DD-PBE0 on HSE06 geometries predicts that Sn on Hf's site next to interstitial N in monoclinic HfO2 (P21/c) (charge 0, spin 1/2, about C1 symmetry, nucleus: O with 3 Hf at 2.09 to 2.18 Å, 2.59 Å from the atom with the most spin) has an a_iso(¹⁷O) of -7.80 MHz, a ¹⁷O anisotropic HFCC A_aniso (A∥ = A_iso + 2A_aniso) of -4.23 MHz, a ¹⁷O quadrupole coupling constant of 1.58 MHz and a Voronoi spin population of the atom of 0.024 electrons.
DD-PBE0 on HSE06 geometries predicts that Ru on Zr's site in monoclinic ZrO2 (P21/c) (charge +2, spin 1, about C1 symmetry, nucleus: O with 1 Ru at 2.11 Å, 3 Zr at 2.22 to 2.32 Å and 2 O at 2.38 to 2.40 Å, 2.11 Å from the atom with the most spin) (remark: the ground state is unsure) has an a_iso(¹⁷O) of 1.92 MHz, a ¹⁷O anisotropic HFCC A_aniso (A∥ = A_iso + 2A_aniso) of 4.79 MHz, a ¹⁷O quadrupole coupling constant of -7.01 MHz and a Voronoi spin population of the atom of -0.033 electrons.